Simulation summary

| Crystal | Symmetry | System | Theory | Remark | Result |
|---|---|---|---|---|---|
| 4H-silicon carbide | - | vacancy on the C sublattice complexed with substitutional vanadium on the Si site, 4H polytype, charge 0, spin 1/2, on the hexagonal site of C and the hexagonal site of Si, about Cs symmetry | hybrid DFT (HSE06) | - | net spin on all the C atoms -0.10 electrons; net spin on all the Si atoms -0.19 electrons; net spin on all the V atoms 1.29 electrons |
| cubic diamond (carbon) | - | S at a substitutional site complexed with N at a substitutional site (SC–NC), charge +2, spin 1/2, about C3v symmetry | hybrid DFT (HSE06) | - | net spin on all the C atoms 0.19 electrons; net spin on all the N atoms 0.45 electrons; net spin on all the S atoms 0.35 electrons |
| β-gallium oxide | - | substitutional Mg on the Ga site complexed with substitutional C on the O site (MgGa–CO), charge +2, spin 1/2, on the O site with 3 Ga at a mean 1.91 Å and the Ga site with 6 O at a mean 2.00 Å, about C1 symmetry | hybrid DFT (HSE06) | - | net spin on all the C atoms 0.65 electrons; net spin on all the Ga atoms 0.08 electrons; net spin on all the Mg atoms 0.01 electrons; net spin on all the O atoms 0.26 electrons |
| monoclinic ZrO2 | P21/c | C on O's site next to Si on Zr's site, charge -1, spin 1/2, on the O site with 4 Zr at a mean 2.21 Å, about C1 symmetry | hybrid DFT (HSE06) | this charge is never the stable one | net spin on all the C atoms 0.72 electrons; net spin on all the O atoms 0.17 electrons; net spin on all the Si atoms 0.00 electrons; net spin on all the Zr atoms 0.10 electrons |
| monoclinic hafnium oxide | #14 | substitutional Sr on the Hf site complexed with substitutional C on the O site (SrHf–CO), charge -1, spin 1/2, on the O site with 3 Hf at a mean 2.08 Å, about C1 symmetry | DD-PBE0 on HSE06 geometries | - | net spin on all the C atoms 0.72 electrons; net spin on all the Hf atoms 0.07 electrons; net spin on all the O atoms 0.21 electrons; net spin on all the Sr atoms 0.00 electrons |
| hexagonal La2O3 | P-3m1 | C on O's site, charge 0, spin 1, on the O site with 6 La at a mean 2.73 Å, about C2h symmetry | DD-PBE0 on HSE06 geometries | - | net spin on all the C atoms 1.61 electrons; net spin on all the La atoms 0.22 electrons; net spin on all the O atoms 0.17 electrons |
| zinc-blende InP | F-43m | C on P's site next to a vacancy of P, charge +1, spin 1/2, about Cs symmetry | r2SCAN on HSE06 geometries | this charge is never the stable one | net spin on all the C atoms 0.01 electrons; net spin on all the In atoms 0.69 electrons; net spin on all the P atoms 0.30 electrons |
| ordered Hf0.5Zr0.5O2 | #7 | substitutional Y on the Zr site complexed with substitutional C on the O site (YZr–CO), polar orthorhombic phase, Hf and Zr in alternate (001) planes, charge 0, spin 1/2, on the O site with 2 Hf and 1 Zr at a mean 2.11 Å, about C1 symmetry | PBEsol on HSE06 geometries | this charge is never the stable one | net spin on all the C atoms 0.59 electrons; net spin on all the Hf atoms 0.07 electrons; net spin on all the O atoms 0.26 electrons; net spin on all the Y atoms 0.05 electrons; net spin on all the Zr atoms 0.02 electrons |